Calculated properties

ScAuC2 [Amm2] by DFT-PBEsol → theoretical bandgap 0.00 eV